formula, space group, system, theory, result
Pt7NiGe3Si5, Pm, "+2.4% biaxial strain in the (001) plane, other dimensions held", MACE-MPA-0 (machine-learned potential), E_strain 18.62 meV/atom; average of the two in-plane principal stresses (tension taken as positive) 7.435 GPa
galena (lead(II) sulfide), "Fm-3m, No. 225", uniaxial strain ε = +2.4% along [001], DFT-r2SCAN, E_strain 5.961 meV/atom; uniaxial stress (tension positive) 2.905 GPa
Ba2TiSnO6 (barium titanium tin oxide), "P4/mmm, No. 123", "+2% (001) biaxial strain, out-of-plane dimension fixed", DFT-r2SCAN, E_strain 11.74 meV/atom; average of the two in-plane principal stresses (tension taken as positive) 7.110 GPa
CdI2-type hafnium disulphide, -, "biaxial ε_∥ = -3%, (0001) plane", DFT (LDA), E_strain 22.77 meV/atom; average of the two in-plane principal stresses (tension taken as positive) -6.272 GPa